According to HSE, polar orthorhombic (Pca21) ZrO2 with Al on 3.12% of the cation sites, Ga on 3.12% of the cation sites and compensating vacancies on 1.56% of the O sites (stress-free, one quasi-random Zr30AlGaO63 cell, single domain, axis 1 the long one and 3 along the polarization as counted from fluorite) (remark: not checked against measurements; functionals disagree widely) has an e33 of -1.07 C m⁻².
According to LDA, Pca2₁ ZrO2 with an uncompensated oxygen-vacancy concentration of 1.56% of the O sublattice (Zr32O63 supercell, 0% biaxial strain in the (111) film plane, monodomain, long axis in direction 1 and fluorite-referenced polarization in direction 3) (remark: not checked against measurements) has an e33 of -1.98 C m⁻², an e31 of -1.13 C m⁻², an e32 of -1.69 C m⁻², an e15 of -0.17 C m⁻² and an e24 of 0.76 C m⁻².
At the r²SCAN level, wurtzite AlN with Si on 6.25% of the cation sites and compensating vacancies on 2.08% of the cation sites ((0001) film at -3% biaxial strain, one quasi-random Al44Si3N48 cell, single domain) (remark: not checked against measurements) shows an e33 of 0.99 C m⁻², an e31 of -0.74 C m⁻², an e15 of -0.53 C m⁻² and an e31,eff of a substrate-clamped thin film of -0.97 C m⁻².
According to GGA-PBEsol, wurtzite GaN alloyed with Ca and Nb at 4.17% and 2.08% of the cation sites, respectively (zero external stress, random alloy modelled by one Ga45Ca2NbN48 SQS, no domain walls) (remark: not checked against measurements) has an e33 of 0.83 C m⁻², an e31 of -0.42 C m⁻², an e15 of -0.29 C m⁻² and an e31,eff of a substrate-clamped thin film of -0.66 C m⁻².
According to HSE, wurtzite ZnO alloyed with Li and In at 8.33% and 8.33% of the cation sites, respectively (zero external stress, random alloy modelled by one Zn40Li4In4O48 SQS, no domain walls) (remark: not checked against measurements) has an e33 of 1.12 C m⁻², an e31 of -0.61 C m⁻², an e15 of -0.43 C m⁻² and an e31,eff of a substrate-clamped thin film of -1.21 C m⁻².
At the r²SCAN level, wurtzite AlN with Zr on 6.25% of the cation sites and compensating vacancies on 2.08% of the cation sites ((0001) film at -1% biaxial strain, one quasi-random Al44Zr3N48 cell, single domain) (remark: not checked against measurements) shows an e33 of 1.99 C m⁻², an e31 of -0.67 C m⁻², an e15 of -0.34 C m⁻² and an e31,eff of a substrate-clamped thin film of -1.33 C m⁻².
According to r²SCAN, Hf0.5Zr0.5O2:(Ga,F) in the polar Pca2₁ phase, 6.25% cation-site Ga and 3.12% anion-site F (σ = 0, Hf15Zr15Ga2O62F2 SQS (one configuration), monodomain, direction 1 = longest axis, direction 3 = +P defined from the fluorite structure) (remark: not checked against measurements) has an e33 of -1.47 C m⁻², an e31 of -2.38 C m⁻², an e32 of -1.69 C m⁻², an e15 of -0.51 C m⁻² and an e24 of 0.73 C m⁻².
According to LDA, wurtzite ZnO with Mg on 66.7% of the cation sites (stress-free, one quasi-random Mg32Zn16O48 cell, single domain) (remark: not checked against measurements) has an e33 of 1.70 C m⁻², an e31 of -0.70 C m⁻², an e15 of -0.46 C m⁻² and an e31,eff of a substrate-clamped thin film of -1.80 C m⁻².